First-principles data

At the PBE level, AlIn₂GaN₄ (Cm, #8) ([010]–[100] shear strain: +0.75%) shows a mean distance to the nearest neighbour of 1.992 Å, a shortest distance from Al to its first shell of neighbours of 1.887 Å and a longest distance from Al to its first shell of neighbours of 1.989 Å. At the r2SCAN level, Ti₂CSn MAX phase ([0001]–[11̄00] shear strain: +2.25%) shows a mean distance to the nearest neighbour of 2.330 Å, a shortest distance from Sn to its first shell of neighbours of 2.913 Å and a longest distance from Sn to its first shell of neighbours of 3.170 Å. According to r2SCAN, VSiC₂ (P6₃mc, #186) ([11̄00] axis strained by -2.25%, remaining dimensions unchanged) has a mean distance to the nearest neighbour of 1.885 Å, a shortest distance from Si to its first shell of neighbours of 1.854 Å and a longest distance from Si to its first shell of neighbours of 1.913 Å. According to PBEsol, WCoPtNi (Pmmm, #47) (+1.6% equibiaxial strain in (001), other strain components zero) has a mean distance to the nearest neighbour of 2.603 Å, a shortest distance from W to its first shell of neighbours of 2.603 Å and a longest distance from W to its first shell of neighbours of 2.701 Å. At the r2SCAN level, a two-dimensional structure of NbS₂I₂ shows a mean distance to the nearest neighbour of 2.488 Å, a height between the outermost atoms of 4.060 Å, a lattice constant a of 7.197 Å, a lattice constant b of 11.75 Å and a mean distance from the I site to its 2 nearest neighbours of 2.984 Å. According to PBE, TaNb₅P₆ (Imm2, #44) (+2.4% equibiaxial strain in (010), other strain components zero) has a mean distance to the nearest neighbour of 2.578 Å, a shortest distance from Ta to its first shell of neighbours of 2.572 Å and a longest distance from Ta to its first shell of neighbours of 2.585 Å. According to PBE, NbZrC₂ (R3̄m, #166) (cell parameters taken from HfZrC₂) has a mean distance to the nearest neighbour of 2.321 Å and a mean distance from the Nb site to its 6 nearest neighbours of 2.302 Å. At the PBE+D3(BJ) level, MoWS₂Se₂ (P6̄m2, #187) (+1.5% equibiaxial strain in (0001), other strain components zero) shows a mean distance to the nearest neighbour of 2.478 Å, a shortest distance from Mo to its first shell of neighbours of 2.524 Å and a longest distance from Mo to its first shell of neighbours of 2.524 Å. At the PBE level, a sheet of ZnBi2Te4 (+2.4% biaxial strain in its plane) shows a mean distance to the nearest neighbour of 3.030 Å, a height between the outermost atoms of 10.55 Å, a shortest distance from Bi to its first shell of neighbours of 3.075 Å and a longest distance from Bi to its first shell of neighbours of 3.317 Å. At the PBEsol level, Au₃Ni (Pm3̄m, #221) (cell parameters taken from Pt₃Ni) shows a mean distance to the nearest neighbour of 2.704 Å and a mean distance from the Au site to its 12 nearest neighbours of 2.704 Å. At the rev-vdW-DF2 level, WAsBr (P6̄m2, #187) (cell parameters taken from WPBr) shows a mean distance to the nearest neighbour of 2.597 Å and a mean distance from the As site to its 3 nearest neighbours of 2.556 Å. At the PBEsol level, Pb₃HgSe₄ (R3m, #160) (cell parameters taken from Cd₃HgSe₄) shows a mean distance to the nearest neighbour of 2.758 Å and a mean distance from the Pb site to its 4 nearest neighbours of 2.811 Å. According to PBE, zinc metastannate (ZnSnO₃) (C2/m, #12) ([100]–[010] shear strain: +0.75%) has a mean distance to the nearest neighbour of 1.988 Å, a shortest distance from Sn to its first shell of neighbours of 2.003 Å and a longest distance from Sn to its first shell of neighbours of 2.227 Å. According to PBEsol, InAl₅As₆ (P3m1, #156) ([11̄00]–[112̄0] shear strain: +3.6%) has a mean distance to the nearest neighbour of 2.466 Å, a shortest distance from In to its first shell of neighbours of 2.558 Å and a longest distance from In to its first shell of neighbours of 2.626 Å. At the PBE level, a two-dimensional structure of gallium(III) phosphide (GaP) shows a mean distance to the nearest neighbour of 2.262 Å, a height between the outermost atoms of 0.000 Å, a lattice constant a of 3.918 Å and a mean distance from the P site to its 3 nearest neighbours of 2.262 Å. According to PBE+D3(BJ), ordered InSe₀.₇₅S₀.₂₅ (P3m1, #156) ([11̄00] axis strained by +1%, remaining dimensions unchanged) has a mean distance to the nearest neighbour of 2.628 Å, a shortest distance from S to its first shell of neighbours of 2.562 Å and a longest distance from S to its first shell of neighbours of 2.567 Å. At the LDA level, ZrW₂TiSi₄ (Pmm2, #25) (+1% equibiaxial strain in (100), other strain components zero) shows a mean distance to the nearest neighbour of 2.590 Å, a shortest distance from Zr to its first shell of neighbours of 2.745 Å and a longest distance from Zr to its first shell of neighbours of 2.989 Å. According to r2SCAN, Zn₂PH (P6̄m2, #187) (cell parameters taken from Zn₂PF) has a mean distance to the nearest neighbour of 2.334 Å and a mean distance from the H site to its 5 nearest neighbours of 2.340 Å. At the PBEsol level, TaVO₅ (Pm, #6) (cell parameters taken from TaNbO₅) shows a mean distance to the nearest neighbour of 1.857 Å and a mean distance from the V site to its 6 nearest neighbours of 1.977 Å. At the PBE+D3(BJ) level, NbMoSe3S (P3m1) (+3% biaxial strain in the (0001) plane, other dimensions held) shows a mean distance to the nearest neighbour of 2.541 Å, a shortest distance from S to its first shell of neighbours of 2.476 Å and a longest distance from S to its first shell of neighbours of 2.476 Å. According to PBEsol, a two-dimensional structure of NbW₃Se₈ has a mean distance to the nearest neighbour of 2.531 Å, a height between the outermost atoms of 3.391 Å, a lattice constant a of 3.307 Å, a lattice constant b of 11.47 Å and a mean distance from the Se site to its 3 nearest neighbours of 2.539 Å. According to PBE, Pb3Ge2Si (P3m1) (on the lattice of Sn3Ge2Si) has a mean distance to the nearest neighbour of 2.660 Å and a mean distance from the Pb site to its 4 nearest neighbours of 2.671 Å. According to PBE, Nb5Ge3 (I4/mcm) (-4.5% biaxial strain in the (110) plane, other dimensions held) has a mean distance to the nearest neighbour of 2.560 Å, a shortest distance from Ge to its first shell of neighbours of 2.472 Å and a longest distance from Ge to its first shell of neighbours of 2.879 Å. At the PBE level, ordered Zr₀.₂₅Hf₀.₇₅Si (Pm, #6) (cell parameters taken from ZrTi₃Si₄) shows a mean distance to the nearest neighbour of 2.511 Å and a mean distance from the Hf site to its 7 nearest neighbours of 2.676 Å.